First-principles data

Task: estimate the HSE06 result for a Ga atom (bonded to 1 O at 1.84 Å and 2 N at 1.85 Å; 2.0 Å from the defect's centre; 1.1 Å into the GaN from the interface) at an N vacancy (charge +3; 0.6 Å into the GaN from the interface) in a stack of (1-100) GaN capped with SiO2 (remark: one small model of the interface; includes a wider rearrangement of the stack; atoms move off their sites).
Answer: gallium partial atomic charge (IAO scheme, ground state) 1.04 e

Q: What does HSE06 give for a Ga atom (bonded to 4 O at 1.92 to 2.09 Å and 1 Zn at 2.56 Å; 1.6 Å from the defect's centre; 5.4 Å into the amorphous InGa3Zn2O8 from the interface) at an O vacancy (charge 0; 6.5 Å into the amorphous InGa3Zn2O8 from the interface) in a stack of amorphous Al2O3 film on amorphous InGa3Zn2O8 (remark: one small model of the interface)?
A: The gallium partial atomic charge (IAO scheme, ground state) is 0.47 e.